{"compound": "VTi4C5", "space_group": "I4/m, no. 87", "system": "spin-orbit: if heavy", "method": "linear response in r²SCAN", "r2SCAN electron-phonon coupling constant λ including any spin-orbit correction": 0.45}
{"compound": "AlRh4Sc3", "space_group": "R-3m, no. 166", "method": "linear response in r²SCAN", "r2SCAN electron-phonon coupling constant λ including any spin-orbit correction": 0.07}
{"compound": "ZrNbC", "space_group": "P4/nmm", "system": "spin-orbit: if heavy", "method": "linear response in r²SCAN", "r2SCAN electron-phonon coupling constant λ including any spin-orbit correction": 0.91}
{"compound": "Ag3Cs7", "space_group": "P-3m1, no. 164", "system": "spin-orbit: if heavy", "method": "linear response in r²SCAN", "remark": "relaxed again to a volume 9% larger than its try's", "r2SCAN electron-phonon coupling constant λ including any spin-orbit correction": 0.15}
{"compound": "PdBe2", "space_group": "Fd-3m", "system": "spin-orbit: if heavy", "method": "linear response in r²SCAN", "r2SCAN electron-phonon coupling constant λ including any spin-orbit correction": 0.65}
{"compound": "YSc2Rh4Al", "space_group": "P4/mmm", "system": "spin-orbit: if heavy", "method": "linear response in r²SCAN", "r2SCAN electron-phonon coupling constant λ including any spin-orbit correction": 0.11}
{"compound": "Zr2Si", "space_group": "I4/mcm, no. 140", "method": "linear response in r²SCAN", "r2SCAN electron-phonon coupling constant λ including any spin-orbit correction": 0.23}
{"compound": "NbTi4N4", "space_group": "I4/m, no. 87", "system": "spin-orbit: if heavy", "method": "linear response in r²SCAN", "r2SCAN electron-phonon coupling constant λ including any spin-orbit correction": 0.51}
{"compound": "V2Nb", "space_group": "Fd-3m, no. 227", "system": "spin-orbit: if heavy", "method": "linear response in r²SCAN", "r2SCAN electron-phonon coupling constant λ including any spin-orbit correction": 1.09}
{"compound": "AlNbB4", "space_group": "P6/mmm, no. 191", "system": "spin-orbit: if heavy", "method": "linear response in r²SCAN", "r2SCAN electron-phonon coupling constant λ including any spin-orbit correction": 0.20}
{"compound": "Nb5YC6", "space_group": "C2/m, no. 12", "system": "spin-orbit: if heavy", "method": "linear response in r²SCAN", "r2SCAN electron-phonon coupling constant λ including any spin-orbit correction": 0.89}
{"compound": "Ga2Zn2Ba", "space_group": "I4/mmm, no. 139", "system": "spin-orbit: if heavy", "method": "linear response in r²SCAN", "r2SCAN electron-phonon coupling constant λ including any spin-orbit correction": 0.61}
{"compound": "Cu4LaP3", "space_group": "P4/nmm, no. 129", "method": "linear response in r²SCAN", "r2SCAN electron-phonon coupling constant λ including any spin-orbit correction": 0.24}
{"compound": "AlNb4Ti", "space_group": "P4/mmm, no. 123", "system": "spin-orbit: if heavy", "method": "linear response in r²SCAN", "r2SCAN electron-phonon coupling constant λ including any spin-orbit correction": 0.91}
{"compound": "La3Rh9SiB5", "space_group": "P-62m", "system": "spin-orbit: if heavy", "method": "linear response in r²SCAN", "r2SCAN electron-phonon coupling constant λ including any spin-orbit correction": 0.71}
{"compound": "MgAl3", "space_group": "R-3m", "system": "spin-orbit: if heavy", "method": "linear response in r²SCAN", "r2SCAN electron-phonon coupling constant λ including any spin-orbit correction": 0.42}
{"compound": "BeNb5Si2", "space_group": "I4/mcm, no. 140", "system": "spin-orbit: if heavy", "method": "linear response in r²SCAN", "r2SCAN electron-phonon coupling constant λ including any spin-orbit correction": 0.77}
{"compound": "pyrite-type CuS2", "system": "spin-orbit: if heavy", "method": "linear response in r²SCAN", "r2SCAN electron-phonon coupling constant λ including any spin-orbit correction": 0.51}
{"compound": "RhRuTi2", "space_group": "Fm-3m, no. 225", "system": "spin-orbit: if heavy", "method": "linear response in r²SCAN", "r2SCAN electron-phonon coupling constant λ including any spin-orbit correction": 0.75}
{"compound": "Sc3GaO", "space_group": "Pm-3m", "system": "spin-orbit: if heavy", "method": "linear response in r²SCAN", "r2SCAN electron-phonon coupling constant λ including any spin-orbit correction": 0.38}
{"compound": "In2Ti9N8", "space_group": "P-3m1", "system": "spin-orbit: if heavy", "method": "linear response in r²SCAN", "r2SCAN electron-phonon coupling constant λ including any spin-orbit correction": 0.67}
{"compound": "Ba2Ni2Cu", "space_group": "P63mc", "method": "linear response in r²SCAN", "r2SCAN electron-phonon coupling constant λ including any spin-orbit correction": 0.27}
{"compound": "Ti4LiN5", "space_group": "I4/m, no. 87", "system": "spin-orbit: if heavy", "method": "linear response in r²SCAN", "r2SCAN electron-phonon coupling constant λ including any spin-orbit correction": 0.59}
{"compound": "ordered Sc1.5Al0.5N", "space_group": "P63/mmc, no. 194", "method": "linear response in r²SCAN", "r2SCAN electron-phonon coupling constant λ including any spin-orbit correction": 0.48}